Calculated properties

| formula | symmetry | system | functional | remark | result |
|---|---|---|---|---|---|
| Sr4In3AuN4 | I4mm | - | vdW-DF-C09 | doubtful: it includes the strain energy of another functional's geometry | formation energy from the elements -0.7 eV per atom |
| Ti2AlC MAX phase | - | point defect W_Ti, site fraction 1/16 | revTPSS | - | N(E) within ~0.4 eV of EF 0.394 states/eV per atom |
| Mg4Pd5Au4 | P-1 | point defect Fe_Pd (next to 3 Au, 5 Mg and 4 Pd), site fraction 1/10 | HSE06 | - | N(E) within ~0.4 eV of EF 0.277 states/eV per atom; near-EF spin polarization -2.56 %; net magnetic moment of the simulation cell (spin only) 3.586 μ_B; highest spin magnetic moment among all atomic sites 3.555 μ_B |
| MgZn3S2Se2 | R3m | neutral point defect Mg_Zn (next to 4 S), simulation box of 32 atoms | HSE06 | - | calculated largest Eg near the Fermi energy 2.747 eV; calculated HOMO-LUMO gap 2.747 eV |
| MnFePd3Ni3 | P4mm | point defect Ag_Mn, site fraction 1/4 | r2SCAN | doubtful: it includes the strain energy of another functional's geometry | energy of substitution 1.5 eV |
| In3Ga2P5 | I-4m2 | - | PBEsol | - | lowest ω_opt(Γ) (< 0 if imaginary) 52.55 cm^-1 |
| tI32-BaGe3 | - | point defect Ca_Ba (12-fold site), site fraction 1/8 | vdW-DF2 | - | N(E) within ~0.4 eV of EF 0.426 states/eV per atom |
| PtPd2Te3Se3 | - | sheet | HSE06 | - | lattice constant a 6.631 angstrom; out-of-plane distance between the outermost atoms 2.682 angstrom |
| HfWO4 | I4_1md | (110) face, 4.8 Å slab | HSE06 | - | E_vac − E_VBM 5.0 eV |
| La2Rh3GaSi4 | P-4m2 | neutral Si vacancy (site 3 of 3), 30-atom cell | r2SCAN | - | N(E) within ~0.4 eV of EF 0.548 states/eV per atom |
| Hf2PdSi2 | C2/m | (100) face, 17.9 Å slab | PBEsol | - | surface energy σ 2.3 J m-2 |
| ZrPtSi | P-62m | (10-10) face, 20.8 Å slab | r²SCAN+D3(BJ) | doubtful: it includes the strain energy of another functional's geometry | surface energy σ 2.6 J m-2 |
| CoAl5 | I4/mcm | neutral point defect V_Co, Al-rich limit, 24-atom supercell | AM05 | doubtful: it includes the strain energy of another functional's geometry | E_f 1.4 eV |
| MnFe2Pt | I4/mmm | (100) face, 5.4 Å slab | PBEsol | not the ground state | N(E) within ~0.2 eV of EF 1.300 states/eV per atom; near-EF spin polarization -34.11 %; highest spin magnetic moment among all atomic sites 3.889 μ_B |
| W2S3Te | C2/m | - | r²SCAN+D3(BJ) | - | lattice constant a 26.40 angstrom; unit-cell parameter b 3.257 angstrom; unit-cell edge length c 5.601 angstrom; volumetric mass density 8.276 g/cm3; average distance from each atom to its closest neighbor 2.453 angstrom; interaxial angle β in the conventional cell 99.76 degrees |
| Au2Ag3Zn6 | C2/m | - | HSE06 | doubtful: it includes the strain energy of another functional's geometry | formation energy from the elements 0.0 eV per atom |
| PdHg | P213 | (001) surface, 10.4 Å film | r²SCAN+D3(BJ)-ATM+SOC | - | N(E) within ~0.2 eV of EF 0.301 states/eV per atom |
| Ca3Mg2Cu2P4 | P-3m1 | neutral point defect V_Cu, simulation box of 33 atoms | r2SCAN | - | average displacement of first-nearest-neighbor atoms away from the defect site 0.118 angstrom; largest displacement magnitude among host-lattice atoms 0.118 angstrom |
| Ca4PBr5 | C2/m | (010) face, 4.2 Å slab | r²SCAN+SOC | - | conduction band minimum below the vacuum level 2.6 eV |
| ZrSnS2Te2 | P3m1 | point defect Fe_Sn (next to 6 Te), site fraction 1/8 | r²SCAN+rVV10 | doubtful | net magnetic moment of the simulation cell (spin only) 3.064 μ_B |
| Mg3Hf2TiPd6 | Cmmm | - | r2SCAN | - | compression modulus 104 GPa |
| Hf3Nb2C3N2 | I4/mmm | (001) face, 11.3 Å slab | LDA | - | N(E) within ~0.2 eV of EF 0.340 states/eV per atom |
| ZrCuSn | P31m | neutral Zr-on-Sn antisite (6-fold site), 27-atom cell | PBEsol | - | N(E) within ~0.4 eV of EF 0.583 states/eV per atom |
| Ru2PdNiSi4 | Pm | - | r2SCAN | - | N(E) within ~0.4 eV of EF 0.282 states/eV per atom |
| Nb2Sn3S10 | C2/m | freestanding sheet, layer count 2 | HSE06+D3(BJ) | - | conduction band minimum below the vacuum level 5.5 eV |
| IrPdZnSn | I-4m2 | - | HSE06 | - | calculated energy band gap 0.0 eV |
| Zr4Ti4CuAg3 | I4mm | - | PET-OMat-S (machine-learned potential) | - | volume per atom 19 Å3/atom |
| La2RhBi4 | P-4m2 | point defect Pb_Bi (site 2 of 3), site fraction 1/16 | PBEsol | - | N(E) within ~0.4 eV of EF 0.721 states/eV per atom |
| NiAgCu3 | R3m | (11-20) face, 3.9 Å slab | PBEsol | - | magnetic moment per atom 0.1 Bohr magnetons per atom |
| manganese mononitride (MnN) | Fm-3m | point defect Cl_N, site fraction 1/16 | PBEsol | not the ground state | N(E) within ~0.4 eV of EF 0.687 states/eV per atom; near-EF spin polarization -6.13 %; net magnetic moment of the simulation cell (spin only) 42.48 μ_B; highest spin magnetic moment among all atomic sites 2.615 μ_B |
| Cs2ZrBr5I | I4mm | neutral Li interstitial, 36-atom cell | revM06 | - | calculated largest Eg near the Fermi energy 2.820 eV; net magnetic moment of the simulation cell (spin only) 1 μ_B; highest spin magnetic moment among all atomic sites 0.363 μ_B |
| Hf12ZrAl3 | P4/mmm | neutral point defect V_Hf (site 1 of 5), simulation box of 32 atoms | r²SCAN+D3(BJ)-ATM+SOC | - | N(E) within ~0.4 eV of EF 0.964 states/eV per atom |